First-principles data

La1 O14 Y3 Zr4 (R-3m) by LAK (remark: doubtful: it includes the strain energy of another functional's geometry) → formation energy -3.9 eV/atom
In2PSb (R3m) by DFT (PBEsol) → formation energy -0.1 eV/atom
Sn5Si7 (Cm) by DFT (PBE) (remark: doubtful: it includes the strain energy of another functional's geometry) → formation energy 0.2 eV/atom
Nb6HgSn (Pm-3) by LAK (remark: doubtful: it includes the strain energy of another functional's geometry) → formation energy 0.1 eV/atom
C1 Nb1 Ta1 (P3m1) by DFT (PBEsol) → formation energy -0.6 eV/atom
ordered Ga0.6Al0.4As (Cm) by PBE+D3 (remark: doubtful: it includes the strain energy of another functional's geometry) → formation energy -0.4 eV/atom
La1 Pd2 Sb2 (P4/nmm) by rev-vdW-DF2 (remark: doubtful: it includes the strain energy of another functional's geometry) → formation energy -0.8 eV/atom
Ag1 Co1 (R-3m) by MACE-MPA-0 (machine-learned potential) → formation energy 0.4 eV/atom
Cl6 Rb2 Sc1 Tl1 (Fm-3m) by PET-OMat-S+D3(BJ) (machine-learned potential) → formation energy -2.1 eV/atom
NbO2 (niobium dioxide) (P63/mmc), two-dimensional (2D) nanosheet, 1 layer by SevenNet-l3i5 (machine-learned potential) (remark: doubtful: it includes the strain energy of another functional's geometry) → formation energy -2.2 eV/atom
HfTiGe2 (Amm2) by PET-MAD-S 1.6 (machine-learned potential) → formation energy -0.4 eV/atom
Si5 Sn1 (P2/m) by DFT (PBEsol) → formation energy 0.1 eV/atom
B6 Lu1 Mg2 (Cmmm) by DFT (PBEsol) → formation energy -0.4 eV/atom
Cd5 Hg1 S5 Se1 (P31m) by r2SCAN meta-GGA → formation energy -0.7 eV/atom
As2 Hf3 S3 (P-62m) by DFT (PBE) (remark: doubtful: it includes the strain energy of another functional's geometry) → formation energy -1.1 eV/atom
Ni1 Ru1 Si2 (Pmn21) by SevenNet-0 (machine-learned potential) → formation energy -0.6 eV/atom
Ge1 O4 Ti1 (Cmmm) by DFT (PBEsol) → formation energy -2.4 eV/atom
YAuPb (F-43m) by MACE-MPA-0 (machine-learned potential) → formation energy -0.7 eV/atom
Si2 Sn1 (I41/amd) by PET-OMAD-S (machine-learned potential) → formation energy 0.2 eV/atom
ordered AlP0.5As0.5 (R-3m) by MACE-MPA-0 (machine-learned potential) → formation energy -0.3 eV/atom
Co1 Cu1 Si4 (R-3m) by DFT (PBE) (remark: doubtful: it includes the strain energy of another functional's geometry) → formation energy -0.1 eV/atom
I8 Pb3 Sn1 (P2/m) by PET-MAD-S 1.6+D3(BJ) (machine-learned potential) → formation energy -0.9 eV/atom
Bi1 Ge2 Sb1 Te5 (Cm) by DFT (PBEsol) → formation energy -0.1 eV/atom
Hf1 Pt3 Se8 (P2/m) by PBE+D3(BJ) → formation energy -0.6 eV/atom